Calculated properties

Rb2KAsCl3F3 [Fmm2]
functional: PBEsol+D3(BJ)
volume: 23.2 Å³ per atom